Calculated properties

Zr<sub>5</sub>Rh<sub>2</sub>Pt in Fmmm, #69, Fe<sub>Rh</sub>, 1/8 substitution by PBEsol → ΔE<sub>sub</sub> 1.0 eV